Computed values

crystal & symmetry & case & method & remark & surface energy γ [J m-2] \\
\hline
(001) NbNi$_{4}$P$_{2}$ surface & P4$_{2}$/mnm & 3.5 Å film & HSE06 & doubtful: it includes the strain energy of another functional's geometry & 2.12 \\